Computed values

| compound | symmetry | system | functional | result |
|---|---|---|---|---|
| PdCa | Pm-3m | on the lattice of CaHg | DFT-PBEsol | calculated E_gap 0.0 eV |
| MoVN2 | P4/mmm | - | RPBE | DOS within ~0.2 eV of EF 0.822 states/eV per atom; average Fermi velocity 3.566 10⁵ m/s; spin polarisation of the electronic states near the Fermi level 16.21 %; largest on-site spin moment 1.031 Bohr magnetons |
| NbZr2HfO8 | P-4m2 | -3% biaxial strain in the (110) plane | PET-OMat-S (machine-learned potential) | volume 11 Å³/atom |
| Ga2PbCeO6 | R32 | -2.25% uniaxial strain along [0001] | DFT-PBE | mean transverse strain ε_trans 0.492 % |